Computed values

When rhombohedral Al3RuO6 (R-3c) is calculated with r2SCAN, the G is 144 GPa and the elastic modulus (E) is 365 GPa. We ran r2SCAN on a tetragonal Zr7AgGa2(100) slab (P4/mmm) and found that its specific surface energy is 1.69 J m-2. When Ta2Co3Ga (P63/mmc) is calculated with r2SCAN, the vF (rms) is 2.51 10⁵ m/s, the plasma frequency along the a axis is 2.34 eV, the plasma frequency along the b axis is 2.34 eV and the ωp,c is 3.69 eV. We ran r2SCAN on orthorhombic MgAs (Pbca) and found that its magnetization M is 0.00 μ_B/atom.